Calculations on CoF3 [I4/mcm] with r2SCAN+U and HSE06 (remark: has imaginary modes) yield an electronic permittivity of 2.73, a refractive index of 1.65, a birefringence of 0.032, a reflectance below the gap of 0.061, an electronic polarisability of 4.83 Å³ per formula unit and a highest polar longitudinal frequency of 706 cm-1. In experiments on CoF3 (R-3c), the refractive index is 1.726 (at 589 nm, along c).
With r2SCAN and HSE06, we obtain for Cs2LiCr(CN)6 [Fm-3m] (remark: has imaginary modes) an electronic permittivity of 2.46, a refractive index of 1.57, a birefringence of 0.000, a reflectance below the gap of 0.049, an electronic polarisability of 24.4 Å³ per formula unit and a highest polar longitudinal frequency of 2189 cm-1.
Calculations on Zn(NH3)CO3 [Pna21] with HSE06 hybrid DFT yield an electronic permittivity of 2.37, a refractive index of 1.54, a birefringence of 0.082, a reflectance below the gap of 0.045 and an electronic polarisability of 6.83 Å³ per formula unit.
With r2SCAN+U and HSE06, we obtain for norrishite (KLiMn2Si4O12) an electronic permittivity of 2.83, an ionic permittivity of 4.60, a refractive index of 1.68, a birefringence of 0.151, a reflectance below the gap of 0.065 and an electronic polarisability of 21.4 Å³ per formula unit. When it is measured, the refractive index is 1.785 (norrishite 1M, single crystal, at 589 nm, greatest principal value).
Calculations on olivine LiMgPO4 with r2SCAN meta-GGA yield an electronic permittivity of 2.58, an ionic permittivity of 4.55, a refractive index of 1.61, a birefringence of 0.018, a reflectance below the gap of 0.054 and an electronic polarisability of 5.74 Å³ per formula unit.
Calculations on GdNi(SO4)(OH)3 [Pnma] with HSE06 hybrid DFT yield an electronic permittivity of 2.91, a refractive index of 1.70, a birefringence of 0.022, a reflectance below the gap of 0.068 and an electronic polarisability of 12.3 Å³ per formula unit.
Calculations on Ag3Ga(PO4)2 [C2/m] with r2SCAN meta-GGA (remark: has imaginary modes) yield an electronic permittivity of 3.71, a refractive index of 1.93, a birefringence of 0.042, a reflectance below the gap of 0.100, an electronic polarisability of 18.7 Å³ per formula unit and a highest polar longitudinal frequency of 1187 cm-1.
With HSE06 hybrid DFT, we obtain for CaVO2 [R-3m] an electronic permittivity of 4.45, a refractive index of 2.11, a birefringence of 0.054, a reflectance below the gap of 0.127 and an electronic polarisability of 5.92 Å³ per formula unit.
Calculations on hexagonal GeSb2Te4 [R-3m] with r2SCAN and r2SCAN+rVV10 yield an electronic permittivity of 43.2, a refractive index of 6.57, a birefringence of 1.681, a reflectance below the gap of 0.542, an electronic polarisability of 48.3 Å³ per formula unit and a highest polar longitudinal frequency of 171 cm-1. In experiments on GeSb2Te4 (amorphous), the refractive index is 4.1 (film, at 650 nm).
Calculations on Ba4As2S [I-42d] with HSE06 hybrid DFT yield an electronic permittivity of 7.16, a refractive index of 2.68, a birefringence of 0.045, a reflectance below the gap of 0.208 and an electronic polarisability of 37.9 Å³ per formula unit.
Calculations on YMo2SbO9 [C2/c] with HSE06 hybrid DFT yield an electronic permittivity of 3.58, a refractive index of 1.89, a birefringence of 0.056, a reflectance below the gap of 0.095 and an electronic polarisability of 22.4 Å³ per formula unit.
Calculations on Mg5SeS4 [I4/mmm] with HSE06 hybrid DFT yield an electronic permittivity of 5.12, a refractive index of 2.26, a birefringence of 0.005, a reflectance below the gap of 0.150 and an electronic polarisability of 25.1 Å³ per formula unit.